Computed values

With rev-vdW-DF2//r2SCAN+rVV10, we obtain for the reaction Sn* + PMe3(g) → Sn(PMe3)* at a top Sn atom (originally bonded to 5 O and 1 F) on rutile SnO₂(110) fluorinated to a coverage of 9.3 F atoms/nm² (1.29 nm² surface cell) (remark: not checked against measurements; a state may be metastable; sensitive to the slab's thickness) a reaction energy of the ligand's uptake of -0.39 eV.

With r2SCAN+rVV10, we obtain for the reaction Zr* + en(g) → Zr(en)* (en = ethylenediamine) at the added Zr atom (originally bonded to 6 F) on β-ZrF4(100) with one added ZrF4 unit (1.54 nm² cell) (remark: not checked against measurements) a reaction energy of the ligand's uptake of -3.25 eV.

Calculations on the reaction In(NMe3)* + NMe3(g) → In(NMe3)2* at a top In atom (originally bonded to 6 F) on InF₃ (011̄2) (1.17 nm² surface cell) with r2SCAN+rVV10 (remark: not checked against measurements; a state may be metastable) yield a reaction energy of the ligand's uptake of 0.20 eV.

Calculations on the reaction Al(CH3)* + F* + Al(CH3)3(g) → Al(CH3)2* + AlF(CH3)2(g) at a top Al atom (originally bonded to 6 F) on 6-coordinate surface site on α-AlF₃(011̄2) (1.92 nm² surface cell) with rev-vdW-DF2//r2SCAN+rVV10 (remark: not checked against measurements) yield a reaction energy of the ligand's uptake of 0.84 eV.

With r2SCAN+rVV10, we obtain for the reaction Sn* + F* + H2O(g) → Sn(OH)* + HF(g) at a top Sn atom (originally bonded to 6 F) on SnF4(001) (1.65 nm² cell) (remark: not checked against measurements) a reaction energy of the ligand's uptake of 0.01 eV.

Calculations on the reaction Hf(OCH3)2* + F* + CH3OH(g) → Hf(OCH3)3* + HF(g) at a top Hf atom (originally bonded to 6 F) on HfF₄ (1̄11) (1.78 nm² surface cell) with RPBE//r2SCAN+rVV10 (remark: not checked against measurements; a state may be metastable) yield a reaction energy of the ligand's uptake of 0.45 eV.

Calculations on the reaction HfI* + F* + SiI4(g) → HfI2* + SiFI3(g) at a top Hf atom (originally bonded to 6 F) on glassy HfOF₂ (1.39 nm² surface cell) with rev-vdW-DF2//r2SCAN+rVV10 (remark: not checked against measurements; a state may be metastable; one site of one small amorphous model) yield a reaction energy of the ligand's uptake of 0.06 eV.

Calculations on the reaction Ga(NH3)* + NH3(g) → Ga(NH3)2* at the added Ga atom (originally bonded to 6 F) on GaF₃(011̄2) with an extra GaF₃ formula unit (2.01 nm² surface cell) with r2SCAN+rVV10 (remark: not checked against measurements; a state may be metastable) yield a reaction energy of the ligand's uptake of -1.76 eV.

Calculations on the reaction La(acnac)2* + Hacnac(g) → La(acnac)3* + H* (on O) (acnac = 4-iminopent-2-en-2-olate) at a top La atom (originally bonded to 6 O) on clean (0001)-oriented surface of La₂O₃ in the hexagonal phase (1.20 nm² surface cell) with HSE06-D3(BJ)//r2SCAN+rVV10 (remark: not checked against measurements; a state may be metastable; crowded by its periodic images) yield a reaction energy of the ligand's uptake of -1.53 eV.

Calculations on the reaction Zr* + NH3(g) → Zr(NH3)* at a top Zr atom (originally bonded to 6 F; already out on the surface, 6.4 Å from its lattice site) on fluorinated monoclinic ZrO2(-111), with 18.0 F per nm² (in a rebuilt form of the surface, 1.33 nm² cell) with r2SCAN+rVV10 (remark: not checked against measurements; includes a rearrangement of the surface; the surface has many rebuilt forms, and lower ones may exist; the surface is metastable, as it has a lower form) yield a reaction energy of the ligand's uptake of -1.46 eV.

Calculations on the reaction Ti(CH3COO)2* + CH3COOH(g) → Ti(CH3COO)3* + H* (on O) at a top Ti atom (originally bonded to 5 O) on pristine anatase TiO₂(101) (1.55 nm² surface cell) with r2SCAN+rVV10 (remark: not checked against measurements; a state may be metastable) yield a reaction energy of the ligand's uptake of -1.15 eV.

Calculations on the reaction NiCl2* + pyridine(g) → NiCl2(py)* (py = pyridine) at the added Ni atom (originally bonded to 3 Ni) on Ni(111) with an adatom (1.30 nm² surface cell) with rev-vdW-DF2//r2SCAN+rVV10 (remark: not checked against measurements; a state may be metastable) yield a reaction energy of the ligand's uptake of -1.68 eV.

Calculations on the reaction Sc(PEt3)* + PEt3(g) → Sc(PEt3)2* at a top Sc atom (originally bonded to 5 F) on ScF₃(100) at its fivefold site (1.62 nm² surface cell) with RPBE//r2SCAN+rVV10 (remark: not checked against measurements; a state may be metastable; includes a rearrangement of the surface) yield a reaction energy of the ligand's uptake of 2.79 eV.

Calculations on the reaction Ca(NMe2)* + F* + HNMe2(g) → Ca(NMe2)2* + HF(g) at a top Ca atom (originally bonded to 7 F) on CaF₂ (111) (1.52 nm² surface cell) with RPBE//r2SCAN+rVV10 (remark: not checked against measurements; a state may be metastable) yield a reaction energy of the ligand's uptake of 2.75 eV.

With ωB97M-V//r2SCAN+rVV10, we obtain for the reaction Sr(OiPr)* + F* + iPrOH(g) → Sr(OiPr)2* + HF(g) at a top Sr atom (originally bonded to 7 F) on SrF2(111) (1.29 nm² cell) (remark: not checked against measurements) a reaction energy of the ligand's uptake of 0.66 eV.

With ωB97M-V//r2SCAN+rVV10, we obtain for the reaction Pb* + F* + SiBr4(g) → PbBr* + SiFBr3(g) at a top Pb atom (originally bonded to 7 F) on β-PbF2(111) (1.35 nm² cell) (remark: not checked against measurements; may include a rearrangement of the surface) a reaction energy of the ligand's uptake of -1.16 eV.